Computed values

Compound & Space group & System & experiment & Theory & Calculated band gap [eV] \\
\hline
Sb2AlP2As & P3m1, No. 156 & using the In2AlP2As cell parameters & - & PBE & 0.00 \\
TaSi3C4 & Cm, No. 8 & under biaxial strain of +1.5% in the (100) plane, other dimensions fixed & - & AM05 & 0.00 \\
NbBa2LaO6 & Amm2, No. 38 & - & - & HSE06@PBE & 4.27 \\
Hg2MgSeTe2 & P3m1, No. 156 & - & - & PBE+D3(BJ) & 0.00 \\
Si5C7 & Cm & +1% biaxial strain in the (010) plane & - & PBEsol & 0.00 \\
Re2S3Se & P3m1 & - & - & rVV10 & 0.00 \\
ZrMoCN & P3m1 & +3.38% shear strain between [11-20] and [1-100] & - & LDA & 0.00 \\
Ta2O5 & Pmmn, No. 59 & - & Ta2O5 (phase not stated): band gap = 3.9 eV & HSE06@PBE & 4.04 \\
Cs2GeF6 & Fm-3m, No. 225 & - & - & HSE06@PBE & 8.29 \\
SnZrSr2O6 & P4/mmm, No. 123 & using the Ba2ZrSnO6 cell parameters & - & HSE06@PBE & 5.19 \\
InGa3Te4 & P3m1 & - & - & r2SCAN+D3(BJ) & 0.28 \\
Ti2ZrHfTe8 & P2/m, No. 10 & - & - & PW91 & 0.00 \\